reaction MoCp(CO)2(NO)(g) + 2 O3(g) → Mo(s) + 3 CO2(g) + HCN(g) + 3 CO(g) + 2 H2(g) | r2SCAN+rVV10//rev-vdW-DF2 (remark: this method missed its lab check, putting depositions too far uphill) | reaction energy without zero-point or thermal corrections -12.18 eV | Gibbs free energy change at 200 °C for gaseous reactants and products each at 1 bar -16.66 eV | Gibbs free energy change at 300 °C for gaseous reactants and products each at 1 bar -17.49 eV | Gibbs free energy change at 400 °C for gaseous reactants and products each at 1 bar -18.32 eV
reaction Rh(C2H4)2Cp(g) + 15/2 H2(g) → Rh(s) + 2 C2H4(g) + 5 CH4(g) | r2SCAN+rVV10//rev-vdW-DF2 (remark: this method missed its lab check, putting depositions too far uphill) | reaction energy without zero-point or thermal corrections -6.28 eV | Gibbs free energy change at 200 °C for gaseous reactants and products each at 1 bar -4.86 eV | Gibbs free energy change at 300 °C for gaseous reactants and products each at 1 bar -4.78 eV | Gibbs free energy change at 400 °C for gaseous reactants and products each at 1 bar -4.68 eV
reaction Ru(CH3)Cp(CO)2(g) + 3 HCHO(g) → Ru(s) + 3 C2H2(g) + 5 CO(g) + 4 H2(g) | rev-vdW-DF2 (remark: this method missed its lab check, putting depositions too far uphill) | reaction energy without zero-point or thermal corrections 9.72 eV | Gibbs free energy change at 200 °C for gaseous reactants and products each at 1 bar 3.27 eV | Gibbs free energy change at 300 °C for gaseous reactants and products each at 1 bar 2.15 eV | Gibbs free energy change at 400 °C for gaseous reactants and products each at 1 bar 1.02 eV
reaction 2 NiCp2(g) + SiH3N(CH3)2(g) → Ni2Si(s) + 4 CpH(g) + CH3NCH2(g) | RPBE//rev-vdW-DF2 (remark: this method missed its lab check, putting depositions too far uphill) | reaction energy without zero-point or thermal corrections -2.27 eV | Gibbs free energy change at 200 °C for gaseous reactants and products each at 1 bar -3.62 eV | Gibbs free energy change at 300 °C for gaseous reactants and products each at 1 bar -3.91 eV | Gibbs free energy change at 400 °C for gaseous reactants and products each at 1 bar -4.19 eV